Simulation summary

barium silicide (BaSi2) (P6/mmm, No. 191), (11-20) face, d_slab = 6.2 Å by DFT (PBEsol) → mean distance to the nearest neighbour 2.734 Å, distance between the film's outermost nuclei 4.790 Å, shortest distance between two atoms 2.382 Å
In2GaAs3 (I-4m2), (100) surface, 8.4 Å film by HSE03 → ionization potential 5.1 eV
ZrSnSe2S2, 2D sheet by DFT (PBEsol) (remark: doubtful: it includes the strain energy of another functional's geometry) → energy of mixing from ZrSnSe4 and ZrSnS4 as such sheets 15.63 meV/atom
wurtzite CuI (P63mc), (10-10) surface, 7.4 Å film by DFT (PBE) → mean distance to the nearest neighbour 2.559 Å, distance between the film's outermost nuclei 5.249 Å, shortest distance between two atoms 2.522 Å
indium scandium nitride (InScN2) (P3m1, No. 156), (11-20) face, d_slab = 3.5 Å by PET-OMAD-S (machine-learned potential) → surface energy 1.4 J/m²
PtPb4 intermetallic (Ccce, No. 68) by DFT (PBEsol) → lowest optical phonon at the zone centre (negative if imaginary) 29.89 cm⁻¹
NaCl-type InTe, (001) face, d_slab = 9.4 Å by r²SCAN+SOC → surface energy 0.2 J/m²
B11 TiCu, (001) face, d_slab = 17.5 Å by r2SCAN meta-GGA → mean distance to the nearest neighbour 2.576 Å, distance between the film's outermost nuclei 15.74 Å, shortest distance between two atoms 2.538 Å
FeB-type LaSi, neutral silicon monovacancy, supercell of 32 atoms, under silicon-rich conditions by DFT (PBEsol) → defect formation energy 2.3 eV
Mo4SSeTe6 (Pm, No. 6), iron substitutional on molybdenum (site 1 of 4), site fraction 1/8 by rev-vdW-DF2 → net spin moment of the cell 2.003 μB, largest spin moment on one atom 1.875 μB
Hf2Pd intermetallic (I4/mmm, No. 139), (110) face, d_slab = 11.5 Å by DFT (PBEsol) → mean distance to the nearest neighbour 2.773 Å, distance between the film's outermost nuclei 9.105 Å, shortest distance between two atoms 2.704 Å
B1 ScAs by DFT (PBEsol) → density of states within about 0.4 eV of the Fermi level 0.148 states/eV per atom